Calculations on Mo3Co2Si3 (Cmcm) with r2SCAN yield a calculated band gap of 0.0 eV.
Calculations on BaRhPd7Bi24 (R3) with r2SCAN+rVV10 yield a calculated density of 10.41 g/cc, an E_compound − E_competing phases of 25 meV per atom, a cohesive energy of 3.25 eV atom⁻¹ and a density of states at the Fermi energy of 0.57 per eV per atom.
Calculations on Heusler Ru2TiAl (Fm-3m) with r2SCAN yield a magnetic moment per atom of 0.0 Bohr magnetons per atom.
With r2SCAN+rVV10, we obtain for GeTa2Te4 (Pnnm) a calculated density of 8.67 g/cc, an E_compound − E_competing phases of 231 meV per atom and a cohesive energy of 4.59 eV atom⁻¹.
Calculations on Cs2HfI4Br2 (C2/m) with r2SCAN+rVV10 yield a calculated band gap of 2.5 eV.
With r2SCAN, we obtain for antiperovskite Na3OCl a bulk modulus B0 of 37 GPa.
With r2SCAN+rVV10, we obtain for Sr4ZnPbN2 (Cmmm) a magnetic moment per atom of 0.0 Bohr magnetons per atom.
With r2SCAN, we obtain for a (110)-oriented AlTiN2 surface (P4/mmm) a workfunction of 2.4 eV.
With r2SCAN, we obtain for a (13-1)-oriented LaIn7Ga16N24 surface (Pm) a surface energy per unit area of 1.6 J m⁻².
Calculations on neutral V_Mn in Th3MnSi5 (P-62m) (Mn-rich growth conditions) with r2SCAN yield a ΔEf of 0.4 eV.
With r2SCAN, we obtain for ordered Hf0.4Zr0.2Ti0.4OsIrAl (I-4m2) a magnetic moment per atom of 0.0 Bohr magnetons per atom.
With r2SCAN, we obtain for a (301)-oriented surface of gallium arsenide (GaAs) (P42/mnm) a surface energy per unit area of 0.6 J m⁻². As measured, GaAs (zinc-blende, F-43m) has a surface energy of 0.86 J/m² ((110) face).